Within r2SCAN+rVV10, Ba4InN (space group Cmcm) is found to have a Ba–N nearest-neighbor distance of 2.54 Å and a Ba–In nearest-neighbor distance of 3.78 Å.
TeBrO3F5 (space group P21/c) was studied in r2SCAN+rVV10, where its occupation n_2p per O atom equals 4.6, its centroid of the occupied O 2p PDOS (E_VBM = 0) equals -1.92 eV, its occupation n_2p per F atom equals 5.5 and its centroid of the occupied F 2p PDOS (E_VBM = 0) equals -3.32 eV.
Within r2SCAN+rVV10, ZrGeTe3Se (space group Cmc2_1) is found to have an a-axis electron effective mass of 0.32 m_0, an effective electron mass in the b direction of 0.61 m_0 and an effective electron mass in the c direction of 0.64 m_0.
Within r²SCAN, SrPd4SbAs2 (space group P4/mmm) is found to have a lightness in the CIE L*a*b* color space of 73, a CIE 1976 a* coordinate of -4, a CIE 1976 b* coordinate of 9 and a CIELAB chroma C* of 10.
C4H2N3S2 (space group P-1) was studied in r2SCAN+rVV10, where its energy above the hull (EAH) equals 373 meV atom⁻¹, its energy of cohesion equals 4.84 eV atom⁻¹ and its density equals 1.97 g/cm³.
Within r2SCAN+rVV10, K2LiBaBr5 (space group Cmc2_1) is found to have a mh* along b of 2.0 m_0, a hole effective mass along the a axis of 5.6 m_0 and a hole effective mass along the c axis of 16 m_0.
Mg4Pd2In (space group P6_3/mmc) was studied in r²SCAN, where its indium electric field gradient (Vzz) equals 14.4 ×10²¹ V/m², its In-site field-gradient asymmetry parameter equals 0.00, its In quadrupolar coupling constant CQ (absolute value) equals 268 MHz and its highest zero-field quadrupole resonance frequency of the In nuclei equals 44.7 MHz.
Within r2SCAN+U+rVV10, Cs3Fe2Cl8 (space group C2/m) is found to have a saturation magnetic polarisation Js of 0.25 T and a spin polarization P at the Fermi energy of -100 %.
Within r²SCAN, the 237Np Mössbauer effect in LiNpCu2P2 (space group P-3m1) is found to have a Np IS vs. NpAl2 of 20 mm/s.
CsAmNb2O7 (space group Pmc2_1) was studied in r2SCAN shifted to the HSE06 gap, where its refractive index n along [100] at λ = 589 nm equals 2.08, its b-axis refractive index at 589 nm equals 2.13 and its refractive index along the c axis at 589 nm equals 2.10.
Within r²SCAN, CaZn2(AsO4)2 (space group P-1) is found to have an effective mass of electrons of 0.43 m_0.
Within r2SCAN+rVV10, RbNa2BiI6 (space group R3) is found to have a calculated Eg^dir (with SOC) of 2.04 eV.